{"formula": "PbGe3Se2Te2", "sg": "Fmm2", "xc": "HSE06", "computed Eg^dir [eV]": 0.732, "directionally averaged hole effective mass (harmonic mean) [m₀]": 0.153}
{"formula": "sodium silver thallium fluoride (Na2AgTlF6)", "sg": "R3", "xc": "GLLB-SC", "computed Eg^dir [eV]": 3.857}
{"formula": "scandium indium aluminum nitride (Sc2In3AlN6)", "sg": "P3m1", "case": "ε_biax = +3.6% in the (0001) plane", "xc": "DD-r2SCANH", "computed Eg^dir [eV]": 2.382}
{"formula": "In2Al6As6BiSb", "sg": "Cm", "case": "[100], [010] shear strain component = +4.5%", "xc": "HSE06", "computed Eg^dir [eV]": 0.711, "strain energy [meV/atom]": 4.867, "shear stress σs [GPa]": 1.328}
{"formula": "C3H5N9", "sg": "P-1", "case": "ε_biax = +1.5% in the (001) plane", "xc": "GW (G0W0@HSE06)", "computed Eg^dir [eV]": 6.977}
{"formula": "AgCNSe", "sg": "Pnnm", "case": "(010)-plane biaxial strain: +2.4%, cell clamped out of plane", "xc": "HSE06", "computed Eg^dir [eV]": 3.049}
{"formula": "GaB3N2As2", "sg": "Pmm2", "xc": "HSEsol", "computed Eg^dir [eV]": 0.447}
{"formula": "TaCs4Sb3N8", "sg": "P-4", "xc": "PBEsol", "computed Eg^dir [eV]": 1.625}